Calculated properties

Formula	Symmetry	Case	Theory	Remark	Result
otherwise unpassivated Si(001)-(2×1)	-	reaction PCl2* → PCl* + Cl* (decomposition of an adsorbed fragment; the group's Cl moves to a surface Si atom that is two bonds from its site, and its P atom bonds to a surface Si atom that is two bonds from its site) at the two atoms of one dimer (Si-PCl2 and Si-Cl), surface supercell of 2.36 nm²	r2SCAN+rVV10	a bare dimer is flat rather than buckled in some state	Cl–Si distance for the bond formed in the reaction, in the product 2.08 Å; P–Si distance for the bond formed in the reaction, in the product 2.43 Å
cubic yttrium sesquioxide	-	O-site F, charge 0, spin 1/2, about C1 symmetry, nucleus: O with 4 Y at 2.21 to 2.29 Å, 4.32 Å from the atom with the most spin	DD-PBE0 on HSE06 geometries	this charge is never the stable one	isotropic ¹⁷O hyperfine constant A$_{iso}$ -14.5 MHz; b(¹⁷O) in A∥ = a + 2b -3.56 MHz; oxygen-17 quadrupole coupling constant (QCC) -0.88 MHz; integrated spin magnetization in the atom's Voronoi volume 0.065 electrons
filled β-Mn-type CMo$_{3}$Re$_{2}$	-	geometry optimized at the r²SCAN level	HSE	-	product of bulk resistivity and electron mean free path, ρ₀λ, for constant mean free path 19.8 ×10⁻¹⁶ Ω m²
additional H atom in a-Ta$_{36}$Si$_{14}$N$_{50}$	-	in one cell, at the most stable site, with nearby atoms Ta 1.85, Ta 1.86, N 2.39 Å away	r²SCAN	a learned potential made the glass	partial charge on hydrogen from Bader analysis -0.46 e; estimated partial volume per H atom 2.2 Å3; largest shift in a host atom's position (one tantalum atom) 0.13 Å
gas-phase dissociative electron attachment e⁻ + MeNH2 → CH2NH2⁻ + H	-	parent molecule: methylamine	B2GP-PLYP-D3(BJ)//ωB97X-D3(BJ)	not checked against measurements	thermodynamic threshold energy at 0 K 4.46 eV
sapphire (aluminum(III) oxide)	-	Al-site Hf, charge +1, atom: O with 3 Al at 1.85 to 2.02 Å and 1 Hf at 1.97 Å, 2.0 Å from the defect	r²SCAN	-	ground-state Bader charge of O -1.54 e; Δq$_{Bader}$(O) relative to the pristine bulk 0.13 e
Nb on W's site in free-standing monolayer 2H-WTe2	-	-	rev-vdW-DF2	-	stable defect charge q (E$_{F}$ = midgap) -1 e
zinc blende GaN with Mg on 33.3% of the cation sites and Nb on 16.7% of the cation sites	-	stress-free, one quasi-random Ga24Mg16Nb8N48 cell	r²SCAN	not checked against measurements	ΔE relative to wurtzite 58.4 meV per formula unit
α-cristobalite SiO2(101) with 4.9 single silanols per nm²	-	reaction O-AlMe2* + NH2 → O-AlMe(CH2)* + NH3 (hydrogen abstraction by a radical; following O-H* + AlMe3 → O-AlMe2* + CH4; the grafted Al is bonded to one O and one OH of the surface), 1.63 nm² cell	HSE06-D3(BJ)//r2SCAN+rVV10	not checked against measurements; no other adsorption site was searched	E$_{ads}$ before reaction (negative = bound) -0.32 eV
gas-phase reaction Ge(vinyl)4 → GeH(vinyl)3 + C2H2	-	-	PBE0-D3(BJ)	not checked against measurements; a lower saddle may have been missed	one-step enthalpy of the transition state relative to the reactants at 298 K 351.0 kJ mol⁻¹; activation entropy ΔS‡ at T = 298 K and p = 1 bar for a single step 1 J/(mol K)
Al(CH$_{3}$)F$_{2}$ adsorbed on IrAl(110) exposing both Al and Ir atoms	-	-	rev-vdW-DF2	this method missed its lab check on binding energies	Gibbs free energy change on adsorption (harmonic) at 200 °C and 10 Pa -0.66 eV; Gibbs free energy change on adsorption (harmonic) at 300 °C and 10 Pa -0.39 eV; Gibbs free energy change on adsorption (harmonic) at 400 °C and 10 Pa -0.12 eV
a-InGaZnO (In:Ga:Zn = 1:1:4)	-	O atom (bonded to 2 In, 1 Ga and 1 Zn at 1.89 to 2.28 Å), quenched, defect-free, sample ID 3	HSE06 on r2SCAN geometries	such values missed their lab check; a learned potential made the glass; the sign means little, as η is near 1	¹⁷O quadrupolar coupling constant C_Q -2.24 MHz
lanthanum- and fluorine-doped tetragonal Hf$_{0.5}$Zr$_{0.5}$O$_{2}$ (space group P42/nmc) with La on 3.12% of the cation sites and F on 1.56% of the anion sites	-	0 GPa, Zr$_{16}$Hf$_{15}$LaO$_{63}$F quasirandom supercell, single configuration	r2SCAN+rVV10	not checked against measurements	theoretical VBM–CBM gap (counting any defect levels) 4.75 eV
a-InGaZnO (In:Ga:Zn = 4:2:3)	-	Zn atom (bonded to 5 O at 1.95 to 2.45 Å), quenched, defect-free, sample ID 3	r2SCAN with semicore states	such values missed their lab check; a learned potential made the glass	C_Q(⁶⁷Zn) 16.0 MHz
orthorhombic dinickel silicide	Pnma	jump of one host Ni atom into a neighboring Ni vacancy, jump distance 2.54 Å, (Δx, Δy, Δz) = (-0.5, 0, -0.09) fractional, symmetry-equivalent Ni 4c start and end sites, d$_{NN}$(Ni-Si) = 2.32 Å	r2SCAN + a wind-force scattering model	this method missed its lab check; its sign is often wrong in transition metals	electromigration wind-force coefficient K, Z*$_{wind}$ × ρ, with j parallel to the jump vector (negative = force in the direction of electron flow) -164 micro-ohm cm
dipolar dissociation (DD) channel e⁻ + WF$_{2}$(NH$_{2}$) → [NH$_{2}$]⁻ + [WF$_{2}$]⁺ + e⁻ (gas phase)	-	-	r2SCAN-D4//ωB97X-D3(BJ)	not checked against measurements; a ground state's spin is unsure	thermodynamic threshold energy at 0 K 11.73 eV